compound & symmetry & theory & result \\
\hline
Ba2Au4In2Al & I4/mmm & DFT-r2SCAN & ε2 at 0.5 eV excluding the intraband (Drude) term 35; ε2 at 0.75 eV excluding the intraband (Drude) term 45; ε2 at 1 eV excluding the intraband (Drude) term 34; ε2 at 1.25 eV excluding the intraband (Drude) term 23; ε2 at 1.5 eV excluding the intraband (Drude) term 17; ε2 at 2 eV excluding the intraband (Drude) term 9.9 \\
hexagonal GdCo4B & P6/mmm & DFT-r2SCAN & ε2 at 0.5 eV excluding the intraband (Drude) term 84; ε2 at 0.75 eV excluding the intraband (Drude) term 53; ε2 at 1 eV excluding the intraband (Drude) term 42; ε2 at 1.25 eV excluding the intraband (Drude) term 32; ε2 at 1.5 eV excluding the intraband (Drude) term 28; ε2 at 2 eV excluding the intraband (Drude) term 23 \\
orthorhombic BaSrCu2O4 & Amm2 & r2SCAN+U & mean Ba Bader volume 22.6 Å³; mean Sr Bader volume 17.5 Å³; mean Cu Bader volume 12.8 Å³; mean O Bader volume 14.5 Å³ \\
NbV2Au2 & I4/mmm & DFT-r2SCAN & maximum spin moment within an atomic sphere 1.85 μ_B \\